DFT results

w-aluminium nitride, Sc–Ti defect pair (Sc_Al–Ti_Al), charge 0, spin 1/2, about Cs symmetry, nucleus: Al with 4 N at 1.88 to 1.91 Å, 2.98 Å from the atom with the most spin, mean of 2 alike
functional: PBEsol on HSE06 geometries
remark: the sign means little, as η is near 1
quadrupole coupling eQVzz/h of ²⁷Al: 2.86 MHz

sapphire (aluminum(III) oxide), Be-on-Al substitution (Be_Al), charge +2, spin 3/2, about C3 symmetry, nucleus: Al with 6 O at 1.85 to 1.97 Å, 3.41 Å from the atom with the most spin, mean of 3 alike
functional: DD-PBE0 on HSE06 geometries
quadrupole coupling eQVzz/h of ²⁷Al: 1.96 MHz
net spin on the atom (in its Voronoi cell): -0.001 electrons